Calculated properties

orthorhombic HfO2 (space group Pca21), Sr-Y pair (Sr_Hf–Y_Hf), lowest-energy configuration for each charge state by r2SCAN meta-GGA (remark: the pair may not be bound; not checked against measurements) -> lowest of the three principal elastic dipole components, charge -3, Fermi level pinned to the VBM (positive = lattice dilation) 24.3 eV, middle principal elastic dipole moment at charge -3, Fermi level at VBM (sign convention: positive expands the crystal) 32.9 eV, highest principal component of the elastic dipole tensor, P_max (charge state -3, Fermi level at the valence band maximum, positive for expansion of the host) 43.5 eV
4H-SiC, Be-Mg pair (Be_Si–Mg_Si), lowest-energy configuration for each charge state by HSE06 hybrid DFT (remark: the spin is unsure; not checked against measurements) -> lowest of the three principal elastic dipole components, charge -1, Fermi level pinned to the VBM (positive = lattice dilation) -4.2 eV, middle principal elastic dipole moment at charge -1, Fermi level at VBM (sign convention: positive expands the crystal) 9.8 eV, highest principal component of the elastic dipole tensor, P_max (charge state -1, Fermi level at the valence band maximum, positive for expansion of the host) 18.7 eV
tetragonal ZrSiO4 (space group I41/amd), La-H pair (La_Zr–H_i), lowest-energy configuration for each charge state by HSE06 hybrid DFT (remark: the supercell may bias an open shell's anisotropy; not checked against measurements) -> lowest of the three principal elastic dipole components, charge +2, Fermi level pinned to the VBM (positive = lattice dilation) 23.1 eV, middle principal elastic dipole moment at charge +2, Fermi level at VBM (sign convention: positive expands the crystal) 27.3 eV, highest principal component of the elastic dipole tensor, P_max (charge state +2, Fermi level at the valence band maximum, positive for expansion of the host) 38.4 eV
beta-Ga2O3, Fe-Zn pair (Fe_Ga–Zn_Ga), lowest-energy configuration for each charge state by r2SCAN meta-GGA (remark: the spin is unsure; the supercell may bias an open shell's anisotropy; not checked against measurements) -> lowest of the three principal elastic dipole components, charge +1, Fermi level pinned to the VBM (positive = lattice dilation) -2.8 eV, middle principal elastic dipole moment at charge +1, Fermi level at VBM (sign convention: positive expands the crystal) -1.8 eV, highest principal component of the elastic dipole tensor, P_max (charge state +1, Fermi level at the valence band maximum, positive for expansion of the host) 0.2 eV
GaAs, S-Si pair (S_As–Si_As), lowest-energy configuration for each charge state by HSE06 hybrid DFT -> P_min (q = 0), lowest principal value of the elastic dipole tensor Pij (P > 0 for expansion) -1.9 eV, second-largest principal component of the elastic dipole tensor for charge state 0 (positive if the defect expands the lattice) -1.8 eV, largest eigenvalue of the defect force-dipole tensor at charge 0 (positive when the defect expands the lattice) -1.4 eV
CuAu-I ordered InGaAs2 (space group P-4m2), Zn on Ga's site next to interstitial H, an ordered alloy, in its lowest form at each charge by r2SCAN meta-GGA (remark: not checked against measurements) -> P_min (q = 0), lowest principal value of the elastic dipole tensor Pij (P > 0 for expansion) 3.2 eV, second-largest principal component of the elastic dipole tensor for charge state 0 (positive if the defect expands the lattice) 3.3 eV, largest eigenvalue of the defect force-dipole tensor at charge 0 (positive when the defect expands the lattice) 6.3 eV
ordered Hf0.5Zr0.5O2 (space group Pc), Sc-H pair (Sc_Hf–H_i), ordered alloy, lowest-energy configuration for each charge state by r2SCAN meta-GGA (remark: not checked against measurements) -> P_min (q = 0), lowest principal value of the elastic dipole tensor Pij (P > 0 for expansion) -0.5 eV, second-largest principal component of the elastic dipole tensor for charge state 0 (positive if the defect expands the lattice) 2.4 eV, largest eigenvalue of the defect force-dipole tensor at charge 0 (positive when the defect expands the lattice) 4.8 eV
alpha-Al2O3, Ge-Zn pair (Ge_Al–Zn_Al), lowest-energy configuration for each charge state by DD-r²SCAN (remark: the supercell may bias an open shell's anisotropy; not checked against measurements) -> lowest of the three principal elastic dipole components, charge +1, Fermi level pinned to the VBM (positive = lattice dilation) 4.5 eV, middle principal elastic dipole moment at charge +1, Fermi level at VBM (sign convention: positive expands the crystal) 7.9 eV, highest principal component of the elastic dipole tensor, P_max (charge state +1, Fermi level at the valence band maximum, positive for expansion of the host) 14.6 eV
GaN, S-vacancy pair (S_N–V_Ga), lowest-energy configuration for each charge state by r2SCAN meta-GGA (remark: the spin is unsure; not checked against measurements) -> lowest of the three principal elastic dipole components, charge +1, Fermi level pinned to the VBM (positive = lattice dilation) 5.7 eV, middle principal elastic dipole moment at charge +1, Fermi level at VBM (sign convention: positive expands the crystal) 15.4 eV, highest principal component of the elastic dipole tensor, P_max (charge state +1, Fermi level at the valence band maximum, positive for expansion of the host) 15.4 eV
rutile SnO2 (space group P42/mnm), Al on Sn's site next to Nb on Sn's site, in its lowest form at each charge by DD-r²SCAN (remark: the supercell may bias an open shell's anisotropy; not checked against measurements) -> lowest of the three principal elastic dipole components, charge +1, Fermi level pinned to the VBM (positive = lattice dilation) -17.6 eV, middle principal elastic dipole moment at charge +1, Fermi level at VBM (sign convention: positive expands the crystal) -16.8 eV, highest principal component of the elastic dipole tensor, P_max (charge state +1, Fermi level at the valence band maximum, positive for expansion of the host) -3.1 eV
AlN, Be-S pair (Be_Al–S_N), lowest-energy configuration for each charge state by DD-r²SCAN (remark: not checked against measurements) -> lowest of the three principal elastic dipole components, charge +1, Fermi level pinned to the VBM (positive = lattice dilation) 8.5 eV, middle principal elastic dipole moment at charge +1, Fermi level at VBM (sign convention: positive expands the crystal) 11.3 eV, highest principal component of the elastic dipole tensor, P_max (charge state +1, Fermi level at the valence band maximum, positive for expansion of the host) 19.7 eV
α-quartz SiO2 (space group P3221), Al on Si's site next to S on O's site, in its lowest form at each charge by DD-r²SCAN (remark: not checked against measurements) -> lowest of the three principal elastic dipole components, charge +1, Fermi level pinned to the VBM (positive = lattice dilation) -10.3 eV, middle principal elastic dipole moment at charge +1, Fermi level at VBM (sign convention: positive expands the crystal) 0.2 eV, highest principal component of the elastic dipole tensor, P_max (charge state +1, Fermi level at the valence band maximum, positive for expansion of the host) 11.3 eV
monoclinic ZrO2 (space group P21/c), F on O's site next to La on Zr's site, in its lowest form at each charge by DD-r²SCAN (remark: not checked against measurements) -> P_min (q = 0), lowest principal value of the elastic dipole tensor Pij (P > 0 for expansion) 12.8 eV, second-largest principal component of the elastic dipole tensor for charge state 0 (positive if the defect expands the lattice) 20.6 eV, largest eigenvalue of the defect force-dipole tensor at charge 0 (positive when the defect expands the lattice) 22.4 eV
rhombohedral perovskite LaAlO3, Ca-N pair (Ca_La–N_O), lowest-energy configuration for each charge state by DD-r²SCAN (remark: rough, as the host's stress is far from linear; not checked against measurements) -> lowest of the three principal elastic dipole components, charge +2, Fermi level pinned to the VBM (positive = lattice dilation) -1.1 eV, middle principal elastic dipole moment at charge +2, Fermi level at VBM (sign convention: positive expands the crystal) 4.3 eV, highest principal component of the elastic dipole tensor, P_max (charge state +2, Fermi level at the valence band maximum, positive for expansion of the host) 21.0 eV
diamond-cubic Ge (space group Fd-3m), S on Ge's site next to interstitial O, in its lowest form at each charge by r2SCAN meta-GGA -> lowest of the three principal elastic dipole components, charge +1, Fermi level pinned to the VBM (positive = lattice dilation) 1.9 eV, middle principal elastic dipole moment at charge +1, Fermi level at VBM (sign convention: positive expands the crystal) 7.5 eV, highest principal component of the elastic dipole tensor, P_max (charge state +1, Fermi level at the valence band maximum, positive for expansion of the host) 15.7 eV
cubic In2O3, Hf-N pair (Hf_In–N_O), lowest-energy configuration for each charge state by r2SCAN meta-GGA (remark: the pair may not be bound; not checked against measurements) -> lowest of the three principal elastic dipole components, charge +2, Fermi level pinned to the VBM (positive = lattice dilation) 0.0 eV, middle principal elastic dipole moment at charge +2, Fermi level at VBM (sign convention: positive expands the crystal) 4.0 eV, highest principal component of the elastic dipole tensor, P_max (charge state +2, Fermi level at the valence band maximum, positive for expansion of the host) 8.2 eV
rutile GeO2 (space group P42/mnm), Ge-site Sc (Sc_Ge), lowest-energy configuration for each charge state by HSEsol (remark: the supercell may bias an open shell's anisotropy; not checked against measurements) -> P_min (q = 0), lowest principal value of the elastic dipole tensor Pij (P > 0 for expansion) 12.9 eV, second-largest principal component of the elastic dipole tensor for charge state 0 (positive if the defect expands the lattice) 15.8 eV, largest eigenvalue of the defect force-dipole tensor at charge 0 (positive when the defect expands the lattice) 19.8 eV
MgO, Na-Ti pair (Na_Mg–Ti_Mg), lowest-energy configuration for each charge state by r2SCAN meta-GGA (remark: the supercell may bias an open shell's anisotropy; not checked against measurements) -> P_min (q = 0), lowest principal value of the elastic dipole tensor Pij (P > 0 for expansion) 4.9 eV, second-largest principal component of the elastic dipole tensor for charge state 0 (positive if the defect expands the lattice) 6.2 eV, largest eigenvalue of the defect force-dipole tensor at charge 0 (positive when the defect expands the lattice) 7.2 eV